Relaxed structures from a DFT study of W on Ge's site at the 90° Shockley partial in Ge (Fd-3m)

They can include metastable forms and reference structures, such as a clean host or a free molecule. Learned potentials proposed many of the starting structures, and made any amorphous part.

The defect in the dipole's cell (Ge575W, net moment 2 μB), relaxed in r2SCAN:
576
Lattice="19.6782 -19.7375 0.0104 21.9969 19.7375 -0.0297 0 0 16.0607" pbc="T T T"
Ge 20.502 -16.86 0.027
Ge 22.783 -16.029 0.02
Ge 15.741 -13.555 0.02
Ge 22.688 -13.574 0.012
Ge 18.058 -12.734 0.018
Ge 24.966 -12.717 0.005
Ge 11.014 -10.288 0.018
Ge 18.022 -10.266 0.011
Ge 24.928 -10.281 -0.002
Ge 20.343 -9.453 0.005
Ge 20.369 -6.99 0.003
Ge 29.525 -6.302 -0.007
Ge 15.733 -6.153 0.001
Ge 22.693 -6.177 -0.005
Ge 8.61 -6.145 0.013
Ge 8.524 -3.67 0.003
Ge 15.834 -3.684 0
Ge 22.792 -3.713 -0.008
Ge 36.257 -3.723 0.035
Ge 3.817 -2.882 0.029
Ge 18.208 -2.874 -0.004
Ge 18.533 -0.422 0.003
Ge 7.676 2.913 -0.003
Ge 21.165 2.874 -0.007
Ge 35.53 2.861 0.016
Ge 14.365 3.021 0.012
Ge 30.719 3.557 0.041
Ge 23.516 3.7 -0.011
Ge 37.837 3.716 0.003
Ge 16.666 3.773 -0.003
Ge 30.678 6.068 0.016
Ge 16.721 6.211 0
Ge 23.619 6.163 -0.007
Ge 33.017 6.947 -0.001
Ge 19.027 7.017 -0.007
Ge 25.963 6.967 -0.004
Ge 25.987 9.438 -0.003
Ge 19.039 9.466 0
Ge 14.445 10.273 0.013
Ge 21.345 10.287 -0.007
Ge 28.321 10.251 0.009
Ge 14.404 12.711 0.041
Ge 21.302 12.745 -0.002
Ge 28.288 12.732 -0.001
Ge 16.68 13.563 0.011
Ge 23.61 13.562 -0.005
Ge 23.508 16.023 0
Ge 18.849 16.856 0.016
Ge 31.714 -2.791 0.052
W 30.571 -0.507 0.07
Ge 3.488 -0.418 0.093
Ge 38.21 -0.421 0.051
Ge 1.12 0.411 0.051
Ge 7.95 0.445 0.078
Ge 35.851 0.395 0.069
Ge 13.932 0.644 0.272
Ge 11.611 0.648 1.305
Ge 11.049 3 1.84
Ge 12.197 -6.08 1.945
Ge 12.232 -3.576 1.877
Ge 24.362 0.406 1.933
Ge 8.717 7.059 1.934
Ge 17.048 -16.842 2.039
Ge 19.343 -16.014 2.035
Ge 19.235 -13.558 2.025
Ge 26.125 -13.535 1.998
Ge 14.545 -12.75 2.029
Ge 21.536 -12.741 2.018
Ge 14.522 -10.266 2.015
Ge 21.493 -10.286 2.012
Ge 28.374 -10.257 1.974
Ge 23.793 -9.465 2.009
Ge 30.69 -9.506 1.995
Ge 9.844 -9.435 2.029
Ge 16.856 -9.444 2.022
Ge 30.671 -7.091 1.993
Ge 16.881 -6.969 2.022
Ge 23.808 -7.019 2.006
Ge 9.843 -6.926 2.016
Ge 19.225 -6.162 2.014
Ge 26.115 -6.231 1.995
Ge 32.917 -6.179 2.034
Ge 26.174 -3.791 2.001
Ge 5.025 -3.693 2.041
Ge 19.328 -3.696 2.015
Ge 32.838 -3.723 2.045
Ge 28.485 -3.068 2.011
Ge 21.679 -2.875 2
Ge 35.099 -2.881 2.036
Ge 7.348 -2.83 2.048
Ge 14.678 -2.813 1.985
Ge 28.924 -0.653 1.985
Ge 21.983 -0.422 1.981
Ge 17.5 0.43 2.032
Ge 39.362 0.431 2.018
Ge 4.265 2.881 2.021
Ge 17.726 2.888 2.008
Ge 24.682 2.858 1.979
Ge 27.084 3.626 1.97
Ge 34.279 3.64 2.019
Ge 20.05 3.711 2.002
Ge 6.511 3.761 1.983
Ge 13.278 3.899 1.993
Ge 27.15 6.114 1.984
Ge 34.214 6.124 2.008
Ge 20.148 6.17 2
Ge 13.302 6.303 2.004
Ge 29.513 6.906 2.029
Ge 15.607 7.049 2.006
Ge 22.471 6.995 1.998
Ge 29.516 9.416 2.014
Ge 15.601 9.479 2.014
Ge 22.498 9.458 2.002
Ge 17.893 10.298 2.005
Ge 24.822 10.275 2.001
Ge 17.844 12.744 2.009
Ge 24.789 12.744 2.005
Ge 20.136 13.566 2.006
Ge 27.111 13.575 2.006
Ge 20.028 16.018 2.008
Ge 22.313 16.848 2.005
Ge 22.008 19.312 2.018
Ge 15.184 -0.383 2.082
Ge 34.608 -0.448 2.053
Ge 32.072 0.185 2.082
Ge 4.663 0.429 2.1
Ge 31.95 2.706 2.053
Ge 7.08 -0.359 2.203
Ge 11.745 -0.357 3.611
Ge 11.127 -2.764 3.912
Ge 25.419 -0.446 3.943
Ge 27.766 0.351 3.898
Ge 9.892 3.849 3.862
Ge 9.876 6.272 3.917
Ge 20.514 -16.851 4.044
Ge 22.793 -16.015 4.039
Ge 15.752 -13.556 4.034
Ge 22.692 -13.565 4.027
Ge 18.067 -12.734 4.033
Ge 24.979 -12.738 4.017
Ge 11.011 -10.296 4.034
Ge 18.03 -10.27 4.026
Ge 24.937 -10.295 4.012
Ge 20.348 -9.455 4.021
Ge 27.23 -9.482 3.993
Ge 13.34 -9.421 4.014
Ge 27.23 -7.058 4.004
Ge 20.375 -6.994 4.017
Ge 13.351 -6.917 3.989
Ge 29.542 -6.334 4.005
Ge 22.693 -6.17 4.012
Ge 8.679 -6.056 4.034
Ge 15.714 -6.125 4.027
Ge 29.568 -3.935 4.017
Ge 22.793 -3.711 4.008
Ge 36.276 -3.727 4.023
Ge 15.788 -3.644 4.033
Ge 8.664 -3.534 4.028
Ge 3.789 -2.891 4.04
Ge 18.184 -2.858 4.024
Ge 25.116 -2.897 3.996
Ge 3.468 -0.426 4.05
Ge 38.243 -0.416 4.007
Ge 1.139 0.422 4.033
Ge 20.887 0.42 4.023
Ge 35.887 0.412 3.96
Ge 28.241 2.788 3.986
Ge 14.301 2.91 3.977
Ge 21.178 2.875 4.004
Ge 35.541 2.871 4.019
Ge 7.625 3.011 4.017
Ge 16.612 3.72 4.011
Ge 23.531 3.696 3.989
Ge 37.848 3.719 4.017
Ge 30.685 6.019 4.042
Ge 16.699 6.175 4.01
Ge 23.631 6.165 3.997
Ge 33.016 6.935 4.018
Ge 19.009 6.994 4.006
Ge 25.98 6.967 3.989
Ge 12.164 7.069 4.009
Ge 19.029 9.447 4.006
Ge 12.152 9.486 4.013
Ge 26.006 9.451 4
Ge 14.447 10.294 4.011
Ge 21.335 10.274 4.01
Ge 28.344 10.287 4.009
Ge 14.408 12.732 4.019
Ge 21.294 12.732 4.012
Ge 28.335 12.787 4.008
Ge 16.69 13.563 4.013
Ge 23.599 13.552 4.011
Ge 23.49 16.011 4.011
Ge 18.866 16.858 4.01
Ge 31.781 -2.988 4.143
Ge 18.511 -0.405 4.079
Ge 14.042 0.448 4.062
Ge 30.711 3.482 4.065
Ge 8.047 0.622 4.307
Ge 31.347 -0.596 4.528
Ge 10.359 0.636 5.346
Ge 29.03 -0.637 5.713
Ge 10.927 2.978 5.87
Ge 19.235 -13.561 6.045
Ge 26.125 -13.518 6.039
Ge 14.563 -12.731 6.039
Ge 21.538 -12.739 6.038
Ge 14.531 -10.255 6.02
Ge 21.497 -10.282 6.031
Ge 28.386 -10.268 5.996
Ge 23.801 -9.457 6.019
Ge 30.686 -9.471 6.03
Ge 9.839 -9.441 6.039
Ge 16.863 -9.441 6.03
Ge 30.681 -7.052 6.036
Ge 16.89 -6.972 6.024
Ge 23.82 -7.008 6.018
Ge 9.84 -6.936 6.038
Ge 19.231 -6.163 6.022
Ge 26.127 -6.202 6.006
Ge 12.19 -6.087 6.013
Ge 26.198 -3.761 6.002
Ge 5.005 -3.715 6.037
Ge 19.339 -3.701 6.019
Ge 12.217 -3.584 5.988
Ge 28.507 -3.007 5.982
Ge 21.686 -2.872 6.014
Ge 35.164 -2.9 6.041
Ge 7.308 -2.825 6.026
Ge 22.016 -0.421 6.011
Ge 34.95 -0.426 6.023
Ge 24.364 0.413 5.975
Ge 39.384 0.424 6.011
Ge 4.271 2.894 6.037
Ge 17.714 2.883 6.021
Ge 24.669 2.867 5.996
Ge 13.239 3.741 5.994
Ge 20.048 3.704 6.01
Ge 27.054 3.658 5.979
Ge 34.333 3.678 6.043
Ge 6.522 3.785 6.046
Ge 27.133 6.134 6
Ge 13.271 6.186 5.999
Ge 20.147 6.167 6.013
Ge 34.242 6.151 6.025
Ge 29.493 6.928 6.016
Ge 8.735 7.038 5.954
Ge 15.571 7.011 6.012
Ge 22.474 6.983 6.008
Ge 22.496 9.447 6.014
Ge 29.508 9.428 6.013
Ge 15.581 9.458 6.017
Ge 17.885 10.268 6.012
Ge 24.822 10.258 6.011
Ge 17.846 12.714 6.008
Ge 24.782 12.728 6.014
Ge 20.133 13.561 6.018
Ge 27.101 13.556 6.014
Ge 20.033 16.018 6.018
Ge 22.321 16.85 6.021
Ge 22.053 19.321 6.024
Ge 17.039 -16.85 6.06
Ge 19.337 -16.021 6.055
Ge 32.972 -6.249 6.068
Ge 32.943 -3.828 6.102
Ge 14.632 -2.811 6.066
Ge 6.798 -0.387 6.138
Ge 4.492 0.426 6.084
Ge 17.335 0.436 6.091
Ge 32.025 2.772 6.114
Ge 14.906 -0.344 6.2
Ge 32.644 0.358 6.368
Ge 10.226 -0.392 7.627
Ge 27.965 0.338 7.806
Ge 10.845 -2.804 7.92
Ge 25.541 -0.439 7.934
Ge 9.893 3.835 7.912
Ge 22.699 -13.562 8.045
Ge 24.977 -12.698 8.038
Ge 11.01 -10.291 8.05
Ge 18.024 -10.265 8.043
Ge 24.948 -10.256 8.03
Ge 13.346 -9.449 8.029
Ge 20.346 -9.448 8.037
Ge 27.248 -9.441 8.001
Ge 13.376 -6.961 8.003
Ge 20.373 -6.985 8.034
Ge 27.266 -7.001 8.013
Ge 15.73 -6.154 8.032
Ge 22.698 -6.164 8.025
Ge 29.571 -6.201 8.032
Ge 8.607 -6.145 8.043
Ge 29.607 -3.755 8.033
Ge 36.309 -3.785 8.023
Ge 8.52 -3.669 8.034
Ge 15.833 -3.685 8.031
Ge 22.806 -3.702 8.02
Ge 18.205 -2.872 8.026
Ge 25.14 -2.88 8.005
Ge 18.545 -0.421 8.031
Ge 38.342 -0.428 8.039
Ge 20.89 0.42 8.006
Ge 36.041 0.389 8.02
Ge 28.233 2.803 7.966
Ge 7.676 2.912 8.029
Ge 21.172 2.875 8.019
Ge 14.367 3.02 8.041
Ge 30.641 3.585 8.029
Ge 23.526 3.694 8.01
Ge 37.839 3.715 8.046
Ge 16.667 3.78 8.025
Ge 30.663 6.085 8.026
Ge 16.72 6.22 8.024
Ge 23.622 6.158 8.018
Ge 9.869 6.256 7.962
Ge 33.007 6.942 8.024
Ge 12.167 7.03 8.002
Ge 19.028 7.018 8.022
Ge 25.969 6.955 8.016
Ge 12.16 9.45 8.007
Ge 25.987 9.43 8.022
Ge 19.038 9.469 8.026
Ge 28.322 10.243 8.028
Ge 14.455 10.259 8.039
Ge 21.346 10.284 8.023
Ge 21.3 12.742 8.028
Ge 28.287 12.727 8.024
Ge 16.71 13.518 8.021
Ge 23.609 13.559 8.026
Ge 23.504 16.02 8.031
Ge 18.883 16.84 8.033
Ge 20.512 -16.856 8.065
Ge 22.792 -16.02 8.055
Ge 15.743 -13.557 8.053
Ge 18.06 -12.732 8.052
Ge 3.814 -2.884 8.062
Ge 3.492 -0.419 8.136
Ge 1.13 0.414 8.103
Ge 7.945 0.444 8.113
Ge 35.538 2.83 8.056
Ge 14.427 12.69 8.064
Ge 31.912 -2.987 8.151
Ge 13.935 0.642 8.302
Ge 32.484 -0.648 8.652
Ge 11.613 0.646 9.333
Ge 34.754 -0.623 9.821
Ge 12.232 -3.575 9.907
Ge 11.051 2.997 9.87
Ge 26.126 -13.535 10.029
Ge 21.538 -12.735 10.049
Ge 14.503 -10.294 10.045
Ge 21.501 -10.277 10.041
Ge 28.375 -10.259 10.003
Ge 30.688 -9.506 10.02
Ge 23.804 -9.445 10.038
Ge 30.677 -7.088 10.021
Ge 23.829 -6.993 10.032
Ge 9.841 -6.925 10.045
Ge 19.218 -6.167 10.042
Ge 26.138 -6.178 10.019
Ge 12.196 -6.08 9.976
Ge 19.325 -3.699 10.042
Ge 26.23 -3.725 10.015
Ge 21.675 -2.874 10.024
Ge 28.541 -2.923 10.046
Ge 14.679 -2.812 10.016
Ge 28.793 -0.46 9.953
Ge 21.996 -0.421 10.015
Ge 24.379 0.402 9.96
Ge 17.731 2.892 10.036
Ge 24.677 2.856 10.012
Ge 34.182 3.537 10.041
Ge 27.071 3.63 10.004
Ge 20.057 3.712 10.032
Ge 6.512 3.761 10.015
Ge 13.281 3.895 10.022
Ge 27.143 6.116 10.02
Ge 34.165 6.058 10.029
Ge 20.15 6.173 10.032
Ge 13.305 6.298 10.032
Ge 15.61 7.047 10.038
Ge 22.476 6.99 10.029
Ge 8.718 7.058 9.963
Ge 29.51 9.421 10.039
Ge 22.497 9.455 10.034
Ge 17.897 10.292 10.04
Ge 24.823 10.268 10.031
Ge 17.848 12.736 10.048
Ge 24.786 12.739 10.037
Ge 20.138 13.561 10.042
Ge 27.109 13.568 10.036
Ge 20.027 16.012 10.047
Ge 22.311 16.845 10.042
Ge 17.048 -16.853 10.074
Ge 19.342 -16.017 10.07
Ge 19.236 -13.559 10.057
Ge 14.509 -12.79 10.057
Ge 16.841 -9.461 10.052
Ge 9.84 -9.434 10.058
Ge 16.873 -6.98 10.051
Ge 32.962 -6.292 10.11
Ge 32.951 -3.875 10.148
Ge 5.021 -3.698 10.073
Ge 35.206 -3.012 10.053
Ge 7.344 -2.832 10.08
Ge 15.191 -0.382 10.112
Ge 4.658 0.428 10.143
Ge 17.509 0.432 10.06
Ge 39.344 0.417 10.08
Ge 31.718 2.776 10.109
Ge 4.267 2.881 10.055
Ge 29.502 6.916 10.054
Ge 15.604 9.476 10.051
Ge 21.998 19.308 10.07
Ge 7.075 -0.361 10.239
Ge 31.073 0.375 10.325
Ge 11.748 -0.357 11.639
Ge 11.128 -2.763 11.942
Ge 9.893 3.846 11.89
Ge 9.876 6.268 11.945
Ge 24.977 -12.738 12.046
Ge 24.936 -10.294 12.039
Ge 20.339 -9.464 12.048
Ge 27.228 -9.479 12.018
Ge 13.336 -9.424 12.043
Ge 27.227 -7.052 12.022
Ge 20.369 -7.001 12.043
Ge 13.35 -6.92 12.018
Ge 29.537 -6.323 12.023
Ge 22.688 -6.173 12.036
Ge 29.561 -3.916 12.025
Ge 22.788 -3.715 12.027
Ge 25.108 -2.896 12.013
Ge 25.39 -0.442 12.014
Ge 38.117 -0.433 12.027
Ge 35.681 0.345 11.97
Ge 27.716 0.373 11.974
Ge 35.481 2.825 12.032
Ge 14.303 2.91 12.007
Ge 21.182 2.875 12.039
Ge 7.627 3.008 12.047
Ge 16.615 3.719 12.041
Ge 23.537 3.692 12.028
Ge 37.805 3.683 12.035
Ge 16.701 6.175 12.044
Ge 23.633 6.162 12.033
Ge 33.005 6.93 12.045
Ge 19.01 6.996 12.041
Ge 25.982 6.965 12.031
Ge 12.164 7.061 12.035
Ge 26.006 9.449 12.036
Ge 12.152 9.476 12.037
Ge 19.027 9.452 12.048
Ge 21.335 10.274 12.044
Ge 28.344 10.284 12.043
Ge 28.335 12.784 12.039
Ge 23.597 13.55 12.045
Ge 23.484 16.009 12.048
Ge 20.512 -16.856 12.077
Ge 22.791 -16.017 12.07
Ge 15.725 -13.585 12.06
Ge 22.69 -13.566 12.057
Ge 18.046 -12.753 12.06
Ge 11.009 -10.299 12.06
Ge 18.019 -10.286 12.053
Ge 8.679 -6.057 12.064
Ge 15.713 -6.127 12.056
Ge 36.291 -3.756 12.105
Ge 15.789 -3.645 12.062
Ge 8.664 -3.535 12.058
Ge 3.785 -2.895 12.074
Ge 18.185 -2.858 12.052
Ge 3.453 -0.43 12.092
Ge 18.516 -0.404 12.111
Ge 1.115 0.416 12.087
Ge 14.045 0.448 12.09
Ge 20.896 0.419 12.056
Ge 28.195 2.811 12.055
Ge 30.655 6.08 12.096
Ge 14.455 10.26 12.068
Ge 14.423 12.686 12.106
Ge 21.29 12.734 12.051
Ge 16.694 13.54 12.068
Ge 18.865 16.855 12.056
Ge 31.795 -3.021 12.157
Ge 30.627 3.579 12.155
Ge 8.052 0.62 12.337
Ge 31.366 -0.629 12.59
Ge 10.364 0.636 13.376
Ge 29.026 -0.725 13.75
Ge 10.928 2.978 13.901
Ge 14.526 -10.262 14.048
Ge 28.378 -10.277 14.02
Ge 23.788 -9.473 14.046
Ge 30.68 -9.488 14.049
Ge 23.801 -7.026 14.042
Ge 26.105 -6.23 14.028
Ge 12.191 -6.087 14.042
Ge 26.155 -3.794 14.014
Ge 19.338 -3.704 14.047
Ge 12.219 -3.584 14.017
Ge 28.46 -3.086 14.016
Ge 21.686 -2.877 14.04
Ge 24.352 0.415 14.036
Ge 13.239 3.742 14.024
Ge 20.048 3.703 14.042
Ge 13.271 6.187 14.03
Ge 20.147 6.166 14.046
Ge 8.732 7.031 13.979
Ge 22.474 6.984 14.041
Ge 22.497 9.448 14.047
Ge 24.822 10.26 14.045
Ge 24.783 12.729 14.046
Ge 27.103 13.554 14.046
Ge 17.014 -16.861 14.079
Ge 19.319 -16.034 14.078
Ge 19.221 -13.573 14.07
Ge 26.122 -13.523 14.067
Ge 21.526 -12.751 14.065
Ge 14.552 -12.742 14.066
Ge 21.486 -10.294 14.058
Ge 9.841 -9.441 14.07
Ge 16.859 -9.447 14.058
Ge 30.663 -7.075 14.052
Ge 16.888 -6.976 14.052
Ge 9.842 -6.936 14.067
Ge 19.229 -6.167 14.05
Ge 32.938 -6.236 14.115
Ge 5.008 -3.716 14.067
Ge 35.102 -2.91 14.094
Ge 7.311 -2.827 14.056
Ge 14.634 -2.811 14.096
Ge 34.775 -0.453 14.118
Ge 22.006 -0.426 14.061
Ge 4.498 0.425 14.111
Ge 17.333 0.435 14.12
Ge 39.263 0.404 14.055
Ge 31.993 2.756 14.123
Ge 4.271 2.892 14.066
Ge 17.714 2.881 14.053
Ge 24.667 2.868 14.05
Ge 27.05 3.665 14.055
Ge 34.305 3.665 14.062
Ge 6.522 3.782 14.074
Ge 27.132 6.142 14.054
Ge 34.228 6.141 14.051
Ge 29.488 6.948 14.083
Ge 15.574 7 14.052
Ge 15.585 9.443 14.07
Ge 29.505 9.44 14.06
Ge 17.882 10.275 14.058
Ge 17.838 12.725 14.072
Ge 20.126 13.568 14.058
Ge 20.022 16.027 14.069
Ge 22.312 16.852 14.06
Ge 21.98 19.315 14.06
Ge 32.865 -3.805 14.179
Ge 6.802 -0.388 14.167
Ge 14.904 -0.344 14.23
Ge 32.462 0.317 14.547
Ge 10.23 -0.391 15.655
Ge 10.848 -2.803 15.949
Ge 27.958 0.306 15.853
Ge 9.893 3.837 15.941
Ge 27.225 -9.478 16.028
Ge 27.222 -7.052 16.037
Ge 13.378 -6.959 16.032
Ge 29.55 -3.89 16.046
Ge 25.132 -2.924 16.039
Ge 25.521 -0.481 15.993
Ge 20.872 0.421 16.042
Ge 28.29 2.791 16.019
Ge 9.867 6.258 15.991
Ge 12.166 7.033 16.032
Ge 12.155 9.453 16.036
Ge 13.351 -9.445 16.058
